Computed values

Formula & Symmetry & Case & Theory & Remark & Result \\
\hline
Zr$_{2}$O$_{2}$TeS & P2$_{1}$, No. 4 & Br dopant on a S site, sublattice concentration 1/4 & PBE & - & lattice constant a 5.946 Å; unit cell dimension b 5.929 Å; cell parameter along the c axis 5.970 Å; average distance from the dopant site to its nearest neighbor 2.757 Å; per-atom volume change ΔV/V$_{0}$ 1.051 % \\
Co-Cu-Al compound CoCuAl & F-43m, No. 216 & (110) face, 7.8 Å thick film & PBE & - & magnetization M 0.2 μB/atom \\
Sr-Ag-Sn compound SrAg$_{2}$Sn$_{2}$ & I4/mmm, No. 139 & (100) face, 9.2 Å thick film & PBE & doubtful & D(E) averaged from about 0.2 eV below to about 0.2 eV above E$_{F}$ 0.466 states/eV per atom \\
zincblende SnGe & - & (110) face, H-terminated 10.8 Å slab & PBE & - & E$_{surf}$ with the bulk solid and H$_{2}$ molecules as reference states 0.433 J/m^2 \\
SnSiO$_{4}$ & P2$_{1}$, No. 4 & P dopant on an O site (site 1 of 4), sublattice concentration 1/16 & PBEsol & - & lattice constant a 5.601 Å; unit cell dimension b 4.250 Å; cell parameter along the c axis 7.921 Å; average distance from the dopant site to its nearest neighbor 2.224 Å; per-atom volume change ΔV/V$_{0}$ 6.918 % \\
hafnium tungsten oxide (HfWO$_{5}$) & Pm, No. 6 & N dopant on an O site (site 4 of 5), dopant: N, 10% & r2SCAN & doubtful & D(E) averaged from about 0.4 eV below to about 0.4 eV above E$_{F}$ 0.197 states/eV per atom \\
Ge3Si3N8 & C2 & Ga substituting for Si (site 2 of 2), 1 in 6 & PBE & - & lattice constant a 9.483 Å; unit cell dimension b 6.789 Å; cell parameter along the c axis 6.641 Å; mean distance between the dopant and its 4 nearest neighbours 1.942 Å; per-atom volume change ΔV/V$_{0}$ 2.228 % \\
titanium niobium germanide (TiNbGe$_{4}$) & Amm2, No. 38 & - & MACE-MPA-0 (machine-learned potential) & - & V/N 16 Å^3/atom \\
yttrium bismuth oxide (Y$_{2}$BiO$_{2}$) & I4/mmm, No. 139 & - & PBE & - & D(E) averaged from about 0.4 eV below to about 0.4 eV above E$_{F}$ 0.126 states/eV per atom \\
cubic boron nitride & - & (110) face, 5.1 Å thick film & PBE & - & ionization potential (IP) 6.5 eV \\
cobalt nickel silicide (CoNi$_{2}$Si$_{6}$) & P-3m1, No. 164 & Pt dopant on a Ni site, sublattice concentration 1/8 & PBEsol & - & substitution energy E$_{sub}$ 0.1 eV \\
hafnium zirconium nitride (HfZrN$_{2}$) & Pmma, No. 51 & C dopant on a N site (next to 4 Hf and 2 Zr), sublattice concentration 1/16 & PBEsol & - & substitution energy E$_{sub}$ 2.1 eV \\